DFT results

Calculations on a ferroelectric Pca2_1 Hf0.5Zr0.5O2(111) film sandwiched between Ru(0001) electrodes under short-circuit conditions (6 cation planes thick, ordered alloy, hcp Ru strained to the oxide's in-plane lattice, abrupt single-domain model, P relative to fluorite (cubic), top Ru electrode with its interface plane replaced by Nb, P toward the top interface) with LDA on r2SCAN+rVV10 geometries (remark: not checked against measurements; the film became distorted at an interface) yield an out-of-plane electric field E_z inside the film (negative if antiparallel to P) of -3.3 MV/cm.
With RPBE on r2SCAN+rVV10 geometries, we obtain for a ferroelectric Pca2_1 Hf0.5Zr0.5O2(001) film sandwiched between W(110) electrodes under short-circuit conditions (8 cation planes, ordered alloy, bcc W strained to fit the film, single-domain abrupt model, P vs cubic fluorite, top-interface electrode layer of Ti instead of W, P↑ toward the top) (remark: not checked against measurements; a band edge is near the Fermi level in r2SCAN+rVV10, so carriers may spill into the film) an out-of-plane electric field E_z inside the film (negative if antiparallel to P) of -5.4 MV/cm.